Simulation summary

[HSE06 on r2SCAN geometries] underdense amorphous InGaZnO4 of density 5.53 g/cm³, Zn atom (neighbours O at 1.85, 1.90 and 1.93 Å; nearest metal Ga at 3.01 Å; 2.41 Å from the defect) at an O vacancy with one H 2.4 Å away (charge 0; as H on metal; the missing O was bonded to 2 In and 1 Zn; the metals nearest to the vacant site are In at 1.9 Å, In at 2.3 Å, Zn at 2.4 Å, In at 3.2 Å and Zn at 3.3 Å) (remark: a learned potential made the glass; this form is never the stable one in HSE06): s-channel spin population in the atom's projector augmented-wave sphere = 0.001 electrons, l = 1 projected spin population in the atom's PAW augmentation sphere = 0.004 electrons, d-orbital spin population in the atom's PAW sphere = 0.003 electrons